Crystal	Space group	System	Functional	Remark	Result
gas-phase formation of Ta(HCOO)(CH$_3$)$_2$Cl$_2$ and CH$_4$ from Ta(CH$_3$)$_3$Cl$_2$ and HCOOH by protonolysis	-	-	transition-state theory with Eckart tunneling on PW6B95-D3(BJ)//ωB97X-D3(BJ)	the same calculation in ωB97M-V missed its lab check on rates	log₁₀ of the rate coefficient in cm³ molecule⁻¹ s⁻¹ at 100 °C in the high-pressure limit -17.6; log₁₀ of the rate coefficient in cm³ molecule⁻¹ s⁻¹ at 200 °C in the high-pressure limit -17.2; log₁₀ of the rate coefficient in cm³ molecule⁻¹ s⁻¹ at 300 °C in the high-pressure limit -16.9; log₁₀ of the rate coefficient in cm³ molecule⁻¹ s⁻¹ at 400 °C in the high-pressure limit -16.6
vacant Si site near the interface of SiO$_2$ on 4H-SiC(11$\bar{2}$0)	-	5.3 Å into the 4H-SiC from interface 1, at a site bonded to 4 C	HISS	one site in one model; shallow levels aren't counted; the defect moves or rebonds away from this site	stable charge state at the VBM of 4H-SiC 2 e; q at E$_F$ = E$_{CBM}$ (4H-SiC) -3 e
H-covered InN(0001) surface	-	reaction In(CH3)3(g) + H* → In(CH3)2* + CH4(g) (exchange with a surface group; the molecule's C atom bonds to the surface group's H atom, and the rest of the molecule stays on the surface) at a surface In atom, H on three top atoms in four, 1.30 nm² cell	RPBE//r²SCAN+rVV10	not checked against measurements; a carrier lies partly on the slab's underside; other bonds change too; the product isn't quite the equation's	energy of the adsorbed products relative to the separated reactants, before desorption -0.75 eV
4H-SiC	P6$_3$mc	boron–magnesium complex (B$_{C}$–Mg$_{Si}$), on the hexagonal site of Si and the quasi-cubic site of C, net spin 2 μB at charge +1 and 1 μB at charge 0, in a metastable form at charge +1	HISS	one charge is never the lowest (negative U); from an extrapolated curve; such barriers missed their lab check, and real ones can be far lower	ΔE$_b$ for hole capture, q = 0 (classical, from potential energy curves along the configuration coordinate) 0.00 eV
α-Al$_2$O$_3$	R$\bar{3}$c	hafnium–zinc complex (Hf$_{Al}$–Zn$_{Al}$), charge +1, spin 1/2, about C1 symmetry, nucleus: Hf with 6 O at 1.99 to 2.09 Å, part of the defect, 3.98 Å from the atom with the most spin	DFT-HSE06	HSE06, which gave the structure, may spread the hole too far	local spin population from Voronoi analysis -0.002 electrons; d-orbital spin population in the atom's PAW sphere -0.002 electrons
initially bare amorphous HfO$_2$, with O replaced by 2 Cl at 5.0 per nm²	-	recoil ejection of HfCl3 from the surface, kick along the outward normal to the group HfCl3 as a whole, which has 1 Hf-O and 2 Hf-Cl bonds to the surface and whose Hf lies 1.94 Å below the highest atom, 1.19 nm² cell at 0 K	DFT-r2SCAN	not checked against measurements; a learned potential made the glass	frozen-fragment dissociation energy for loss of neutral HfCl$_3$ 6.78 eV
Ti$_2$AlN	P6$_3$/mmc	vacancy-assisted lithium migration, on Al's site, paired with a vacancy of Al	DFT-r2SCAN	-	m_Li, lowest-energy state 0 μB; ground-state relaxation volume 2.8 Å³; d$_{min}$(Li-Ti) in the lowest-energy configuration 2.85 Å; d$_{min}$(Li-Al) in the lowest-energy configuration 2.92 Å
gallium zinc oxide (amorphous, 2 Ga per 1 Zn)	-	Ga atom (bonded to 4 O; 2.50 Å from the defect) at an O vacancy holding one H (charge -1; as H on metal; the missing O was bonded to 2 Ga and 1 Zn; nearest metals Ga at 1.7 Å, Zn at 2.0 Å, Ga at 2.5 Å, Zn at 3.0 Å and Ga at 3.1 Å)	DFT-r2SCAN	not checked against measurements; a learned potential made the glass; metals trap two of the electrons; without the cell's charged background, about 0.2 eV higher per unit of positive charge; with the core hole its sign may differ	Ga 1s XPS binding energy shift (initial-state approximation) referenced to the mean of all Ga sites in the defect-free film -0.18 eV; initial-state Ga 1s core-level shift (CLS) from the same atom's binding energy in the pristine structure -0.52 eV